Calculated properties

Compound & Space group & Case & Method & Formation energy [eV per atom] \\
\hline
Cu3Si2Bi3 & P-31m & - & r2SCAN+rVV10 & 0.34 \\
Th2TiWN6 & Fm-3m & - & DFT (r2SCAN) & -1.40 \\
Ni3SnO5 & P-1 & - & r2SCAN+U+rVV10 & -1.45 \\
Al4As2Se3 & P42/mcm & - & r2SCAN+rVV10 & -0.80 \\
AlCr2Te4 & P-3m1 & - & DFT (r2SCAN) & -0.47 \\
Sr8Ni4O15 & C2/m & - & DFT (r2SCAN) & -2.26 \\
YMoAlC & P-1 & - & DFT (r2SCAN) & -0.45 \\
W3SiN5 & P-31m & - & DFT (r2SCAN) & -0.63 \\
Mg2Al2O5 & P-1 & - & DFT (r2SCAN) & -3.16 \\
Sr3O2 & Cmcm & - & DFT (r2SCAN) & -2.36 \\
ZrNbFe4 & F-43m & - & r2SCAN+rVV10 & -0.09 \\
SrNiAg & P21/m & - & DFT (r2SCAN) & -0.14 \\
CaBi2ZrS6 & P21/c & - & DFT (r2SCAN) & -1.21 \\
Hf4NbC5 & R-3m & - & DFT (r2SCAN) & -1.00 \\
LiHfPtGa & F-43m & - & DFT (r2SCAN) & -0.90 \\
TiWO5 & P-1 & nonmagnetic calculation & r2SCAN+rVV10 & -2.76 \\
Mg8GeSi3O16 & Cm & - & DFT (r2SCAN) & -2.92 \\
FeCo5Al6As2 & Cm & - & DFT (r2SCAN) & -0.32 \\
ScMg2Si2 & Cmmm & - & DFT (r2SCAN) & -0.38 \\
B2 VTc & - & - & DFT (r2SCAN) & -0.45 \\
BaMnRuH6 & P63mc & - & DFT (r2SCAN) & -0.29 \\
CaLa3NiPd11 & Fmm2 & - & DFT (r2SCAN) & -0.68 \\
CuMnGaO4 & Imma & - & r2SCAN+rVV10 & -1.76 \\
MgAuAl3 & Cmcm & - & DFT (r2SCAN) & -0.21 \\